We ran HISS on the tetragonal BaCrS₂(100) surface in #129 (4.5 Å thick layer) (remark: doubtful) and found that its theoretical Eg is 1.75 eV.
We ran HSE12s on the orthorhombic La₂NiSn₄(110) surface in #38 (4.8 Å thick layer) and found that its theoretical Eg is 0.00 eV.
We ran LDA on the hexagonal Ca₃PtAl₃Sn₂(101̄0) surface in #189 (6.3 Å thick layer) and found that its theoretical Eg is 0.00 eV.
When hexagonal BaTlSb in #186 is calculated with HISS+SOC, the theoretical Eg is 0.89 eV.
When monoclinic Zr₂Ti₂C₃ in #12 is calculated with HSEsol, the theoretical Eg is 0.00 eV.
We ran r2SCAN+rVV10 on cubic W₆PtAl in #200 and found that its theoretical Eg is 0.00 eV.
We ran PBEsol on the (100) surface of orthorhombic CaVO3 in Pnma (8.0 Å film) and found that its theoretical Eg is 0.00 eV.
We ran PBEsol on hexagonal TaRh₃ in #194 and found that its theoretical Eg is 0.00 eV.